Compound	Symmetry	Case	Theory	Remark	DOS within ~0.2 eV of EF [states/eV per atom]
ZrW4Mo5	P4/mmm	-	rev-vdW-DF2	-	0.592
Mg5In	Amm2	(100) surface, 4.8 Å film	TM	doubtful	0.663
PtInF6	C2/m	two-dimensional structure, 1 layer	MVS	doubtful: the average over energy may be far from the value at the Fermi level itself, and can even change the other way	0.651
BaTaSe3	P63/mmc	(10-10) face, 12.3 Å film	GGA-PBEsol	-	0.377
V5Al	Cmmm	(100) surface, 6.4 Å film	HSE12s	-	0.928
Ba4Sr2Ca3	C2/m	(010) face, 4.7 Å film	HSE	doubtful	1.389
Y2ZnIn	-	(110)-oriented slab, about 10 Å thick, with Al for the outermost In	HSE	-	0.776
HfRh2Al5	I4/mmm	(100) face, 4.1 Å film	GGA-PBEsol	-	0.817